First-principles data

The band of the rock of CH3 bonded to Si (mixed with the torsion of OH bonded to Si; the 2nd highest in wavenumber of 3 such; one mode per cell) at the reacting site after the step O-H* + SiMe3(OMe) → O-SiMe2(OMe)* + CH4 on amorphous SiO2 with 4.1 OH per nm² (1.5 nm² cell) was studied in r2SCAN+rVV10 (remark: not checked against measurements; one small patch, and a learned potential made the glass; the product may have lower forms), where its IR intensity per cell with the field normal to the surface equals 27 km/mol.
The band of the symmetric C-H stretch of CH3 bonded to N (5 modes per cell) at the reacting site after the step HfCp(NMe2)3 → Hf(C5H5)(NMe2)2* + NMe2* on bare p(2x2) Si(100) slab with buckled Si–Si dimers (1.2 nm² surface cell) was studied in DFT (PBEsol) (remark: not checked against measurements; the product may have lower forms; rough, from few k-points), where its sum of the two in-plane components of the infrared intensity per cell equals 130 km/mol.